Calculated properties

compound, symmetry, method, shear modulus [GPa], Young's modulus [GPa], lab value
YNi4Pt, Cmmm, r2SCAN meta-GGA, 80, 209, -
Sr8Bi11TaO38, P2, r2SCAN meta-GGA, 31, 78, -
La3Pd7Ge4, Immm, r2SCAN meta-GGA, 37, 100, -
Zr2Zn3Al, R-3m, r2SCAN meta-GGA, 75, 185, -
Cu16In7SbO32, C2, r2SCAN+U, 67, 176, -
Gd2ICl5, Pm, r2SCAN meta-GGA, 11, 26, -
PtGeS, Pca21, r2SCAN+rVV10, 88, 222, -
MgMnBi, P21/m, r2SCAN meta-GGA, 14, 38, -
Zr2W3Si4, Pnma, r2SCAN meta-GGA, 104, 269, -
Zr5Si4, Pnma, r2SCAN meta-GGA, 85, 212, -
UVC2, Pnma, r2SCAN+rVV10, 143, 362, -
SrLaIn, P6_3/mmc, r2SCAN meta-GGA, 24, 59, -
Zr3Tc2Al, P-3m1, r2SCAN meta-GGA, 67, 175, -
Sc6Al2O, P-3m1, r2SCAN meta-GGA, 59, 142, -
Pt3Rh2Se10, P-3m1, r2SCAN+rVV10, 29, 75, -
Ca2Pt2Al, C2/c, r2SCAN meta-GGA, 38, 100, -
spinel CdSc2S4, -, r2SCAN meta-GGA, 27, 72, -
Sc6Ir7Ga16, Fm-3m, r2SCAN meta-GGA, 48, 130, -
CaZr4Se8, R-3m, r2SCAN meta-GGA, 28, 67, -
MoSb7As24Te48, Cm, r2SCAN+rVV10, 14, 35, -
ScTaN2, R-3m, r2SCAN meta-GGA, 164, 412, -
Hf2Rh6H, Fm-3m, r2SCAN meta-GGA, 132, 336, -
Bi2AsS2, P-1, r2SCAN+D4, 10, 25, -
β-Mn3Al9Si, -, r2SCAN meta-GGA, 82, 200, -
C14 YMg2, -, r2SCAN meta-GGA, 27, 67, -
HfZr4TiSi4, P4/m, r2SCAN meta-GGA, 100, 243, -
CdMnAl4Se8, P-4, r2SCAN meta-GGA, 21, 54, -
SrLa2Al2O7, Cmcm, r2SCAN meta-GGA, 107, 266, SrLa2Al2O7 (I4/mmm): shear modulus 100 GPa
Na2GaBO4, I-4, r2SCAN meta-GGA, 52, 134, -
MgGa2SnN4, Pc, r2SCAN+rVV10, 85, 219, -
Pd8Al, I4/mmm, r2SCAN meta-GGA, 48, 133, -
layered hexagonal MgMoN2, -, r2SCAN+rVV10, 206, 493, -